DFT results

compound & space group & method & mixing enthalpy with respect to P63mc MgTe and P63mc MgSe [meV/atom] \\
\hline
Mg2TeSe & Pmc21 & PET-OMat-S (machine-learned potential) & 11.01 \\